First-principles data

We ran DFT (r2SCAN) on an interstitial Na in porous organosilicate glass (SiCOH) (methyl:Si ratio 2:3) (charge state q = +1, lowest-energy site per supercell, averaged over supercells) (remark: this method missed its lab check; the glass is a bond-switching model) and found that its nearest-neighbour distance from Na is 2.34 angstrom.